Relaxed structures from a DFT study of gaseous CoCp(NMe3); name: (cyclopentadienyl)(trimethylamine)cobalt

They can include metastable forms and fragments. An ion may have rearranged or come apart. Learned potentials proposed many of the starting structures.

The neutral form of CoCp(NMe3) (8 C, 1 Co, 14 H and 1 N atoms, triplet), relaxed in ωB97X-D3(BJ):
24
pbc="F F F"
Co -0.181 0.473 0.644
C -0.659 -0.049 2.659
C -1.209 1.232 2.338
C -2.15 1.043 1.275
C -2.182 -0.344 0.951
C -1.26 -1.021 1.807
H 0.069 -0.251 3.446
H -0.997 2.171 2.851
H -2.762 1.821 0.818
H -2.818 -0.809 0.197
H -1.07 -2.095 1.827
C 0.785 1.039 -2.025
N 0.899 -0.032 -1.023
C 0.349 -1.285 -1.563
C 2.31 -0.224 -0.649
H -0.273 1.186 -2.282
H 1.35 0.79 -2.944
H 1.178 1.978 -1.611
H 0.903 -1.606 -2.467
H 0.411 -2.067 -0.795
H -0.709 -1.136 -1.813
H 2.712 0.708 -0.227
H 2.381 -1.012 0.113
H 2.921 -0.511 -1.527

The cation of CoCp(NMe3) (8 C, 1 Co, 14 H and 1 N atoms, charge +1, quartet), relaxed in ωB97X-D3(BJ):
24
pbc="F F F"
Co -0.03 0.441 0.727
C -0.647 0.246 2.754
C -1.37 1.314 2.134
C -2.182 0.75 1.102
C -1.97 -0.656 1.091
C -1.018 -0.97 2.101
H 0.035 0.339 3.6
H -1.336 2.365 2.422
H -2.86 1.301 0.449
H -2.444 -1.369 0.415
H -0.649 -1.966 2.347
C 0.964 1.213 -1.821
N 0.856 -0.03 -1.015
C 0.093 -1.051 -1.772
C 2.212 -0.548 -0.702
H -0.041 1.601 -2.039
H 1.481 1.011 -2.774
H 1.536 1.972 -1.267
H 0.608 -1.287 -2.717
H 0.005 -1.965 -1.17
H -0.913 -0.669 -1.994
H 2.785 0.209 -0.148
H 2.128 -1.46 -0.094
H 2.755 -0.79 -1.631

The anion of CoCp(NMe3) (8 C, 1 Co, 14 H and 1 N atoms, charge -1, quartet), relaxed in ωB97X-D3(BJ):
24
pbc="F F F"
Co -0.22 2.629 -0.661
C -2.018 2.318 -1.926
C -2.399 3.075 -0.778
C -2.15 2.269 0.374
C -1.628 1.018 -0.061
C -1.547 1.046 -1.489
H -2.078 2.655 -2.963
H -2.809 4.086 -0.781
H -2.335 2.558 1.41
H -1.359 0.179 0.582
H -1.203 0.234 -2.132
C 2.058 -2.941 0.93
N 1.966 -1.544 0.561
C 1.429 -0.741 1.648
C 1.194 -1.364 -0.659
H 2.516 -3.52 0.111
H 2.69 -3.056 1.826
H 1.063 -3.394 1.153
H 2.097 -0.801 2.523
H 0.415 -1.079 1.962
H 1.35 0.311 1.334
H 1.681 -1.9 -1.491
H 0.152 -1.744 -0.562
H 1.136 -0.295 -0.913

The neutral form of Co(NMe3) (3 C, 1 Co, 9 H and 1 N atoms, quartet), relaxed in ωB97X-D3(BJ):
14
pbc="F F F"
Co 1.124 -1.28 1.853
C -0.687 0.897 0.83
N 0.135 -0.154 0.222
C -0.696 -1.091 -0.539
C 1.179 0.427 -0.627
H -1.208 1.496 0.057
H -1.435 0.442 1.495
H -0.05 1.562 1.43
H -1.217 -0.58 -1.372
H -0.065 -1.893 -0.948
H -1.443 -1.546 0.127
H 1.815 1.092 -0.027
H 1.809 -0.376 -1.037
H 0.74 1.004 -1.464

The cation of Co(NMe3) (3 C, 1 Co, 9 H and 1 N atoms, charge +1, triplet), relaxed in ωB97X-D3(BJ):
14
pbc="F F F"
Co -1.265 1.716 -1.044
C -0.978 -0.305 0.959
N -0.191 0.265 -0.164
C 1.08 0.824 0.361
C 0.111 -0.806 -1.146
H -1.201 0.48 1.695
H -0.408 -1.106 1.459
H -1.918 -0.728 0.578
H 0.865 1.618 1.091
H 1.67 0.037 0.859
H 1.673 1.241 -0.465
H 0.688 -1.615 -0.667
H 0.701 -0.394 -1.977
H -0.826 -1.227 -1.538

The anion of Co(NMe3) (3 C, 1 Co, 9 H and 1 N atoms, charge -1, triplet), relaxed in ωB97X-D3(BJ):
14
pbc="F F F"
Co 0.828 3.434 2.791
C -0.285 -1.289 -1.12
N 0.19 -0.041 -0.562
C -0.913 0.83 -0.188
C 1.08 -0.268 0.567
H -0.889 -1.886 -0.395
H 0.568 -1.91 -1.44
H -0.915 -1.093 -2.003
H -0.527 1.765 0.246
H -1.516 1.072 -1.079
H -1.582 0.363 0.571
H 1.416 0.695 0.982
H 0.583 -0.829 1.39
H 1.962 -0.842 0.239
